Simulation summary

CsTlCrCl6 in P312 was studied in r2SCAN+U+rVV10 shifted to the HSE06 gap, where its ordinary index n_o at 589 nm (E ⊥ c) equals 2.02 and its index of refraction along c at a wavelength of 589 nm equals 1.85.
Within r2SCAN+U shifted to the HSE06 gap, Bi2FeGaO6 in P2_1/c, monoclinic is found to have a n(589 nm, E nearly ⊥ ac) of 2.59, a refractive index at 589 nm approximately along c* of 2.61 and a n(589 nm) at 6° from the a axis of 2.63.